First-principles data

La3Si2N3O4 (#71) / DFT-PBE / enthalpy of formation: -2.19 eV/atom
Mg6CdZnO8 (#10), biaxial ε∥ = +0.5%, (010) plane / PET-MAD-S 1.6 (machine-learned potential) / strain energy: 0.575 meV/atom / average in-plane stress (σxx + σyy)/2 (tensile > 0): 1.793 GPa
Mn3Co6Ga2Sn (#164) / DFT (LDA) / electronic DOS in a window of about ±0.4 eV centered on the Fermi energy: 0.625 states/eV per atom / highest spin magnetic moment among all atomic sites: 2.691 μB
InAlPSb (#160), biaxial ε∥ = +1.2%, (0001) plane / PET-OMat-S (machine-learned potential) / cell volume per atom: 28.4 Å^3/atom
W3MoS2Se6 (#6) / GFN1-xTB (tight binding) / calculated lowest direct bandgap: 1.322 eV
Ba2CaPb3O9 (#164) / hybrid DFT (HSE06) / calculated electronic band gap: 0.00 eV
LaYTaNbO8 (#3) / MS2 (remark: doubtful: it includes the strain energy of another functional's geometry) / enthalpy of formation: -3.38 eV/atom
Li4SrSe2Br2 (#123) / PW91 / calculated electronic band gap: 2.71 eV
NiCuAl2 (Imm2), +1% uniaxial strain along [001] / DFT-PBEsol / electronic DOS in a window of about ±0.2 eV centered on the Fermi energy: 0.380 states/eV per atom / Fermi velocity averaged over the Fermi surface: 6.678 10⁵ m/s / strain energy: 0.434 meV/atom
TaMoSSe3 (#156) / PBE+D3(BJ) / cell volume per atom: 19.9 Å^3/atom
GaSc3O6 (#146), biaxial ε∥ = +1%, (0001) plane / DFT-PBEsol / cell volume per atom: 11.2 Å^3/atom
B2NP (#187) / rVV10 / cell volume per atom: 12.8 Å^3/atom